{"formula": "amorphous Ga-Zn oxide (Ga:Zn = 2:1)", "case": "O atom (bonded to 2 Ga and 1 Zn; 3.85 Å from the defect) (the higher in coupling of 2 such) at interstitial H (charge +1; as a hydroxyl; nearest metals Zn at 2.4 Å, Zn at 2.5 Å, Ga at 2.6 Å, Zn at 2.7 Å and Ga at 3.0 Å)", "xc": "HSE06 on r²SCAN geometries", "remark": "such values missed their lab check; a learned potential made the glass; includes a lasting rearrangement of the glass", "¹⁷O quadrupole coupling C_Q (eQV_zz/h) [MHz]": 5.64}
{"formula": "reaction WH2Cp2(g) + 10 H2O2(g) → W(s) + 10 CO2(g) + 16 H2(g)", "xc": "ωB97M-V with measured sublimation enthalpies", "remark": "this method missed its lab check", "ΔH_298K for the reaction [eV]": -28.94}